At the r2SCANh level, In2GaAsSb2 in Pmn2_1 (uniaxial [100] strain of +1.2%) (remark: doubtful) shows a calculated minimum direct band gap of 0.494 eV.
At the HSE03 level, GeSi2O6 in C2 (uniaxial strain ∥ [100]: +2.4%, transverse dimensions constant) shows a calculated minimum direct band gap of 6.489 eV.
According to PBE+D3(BJ), CaI2 in P6_3mc (with the lattice vectors of CdI2) has a calculated minimum direct band gap of 3.874 eV.
At the HSE06@PBE level, Al2O3 in R-3 shows a calculated minimum direct band gap of 7.562 eV. Experiment gives Al2O3 (α, R-3c) a band gap of 8.8 eV (300 K).
At the optB88-vdW level, ZnSiN2 in R-3m shows a calculated minimum direct band gap of 2.781 eV.
At the HSE06@PBE level, InGa2Al3N6 in P3m1 shows a calculated minimum direct band gap of 2.193 eV.
At the PBE0@PBE level, BaPbZr2O6 in Amm2 shows a calculated minimum direct band gap of 5.849 eV.
At the HSE06@PBE level, ordered In0.25Ga0.75Se0.5S0.5 in P3m1 (uniaxial [11-20] strain of +2%) shows a calculated minimum direct band gap of 1.394 eV.
At the DFT (LDA) level, Pb4CdSe5 in I4/mmm shows a calculated minimum direct band gap of 0.517 eV.
According to DFT (r2SCAN), Pb2SnTiO6 in P4/mmm has a calculated minimum direct band gap of 2.191 eV.
At the GW (G0W0@PBE) level, cubic diamond (C) shows a calculated minimum direct band gap of 7.359 eV. In the lab, C (Fd-3m) shows a smallest direct gap of 7.3 eV (diamond, Γ25'v to Γ15c).
At the AM05 level, CdAl4O7 in C2/c (uniaxial strain ∥ [100]: +2.4%, transverse dimensions constant) shows a calculated minimum direct band gap of 2.961 eV.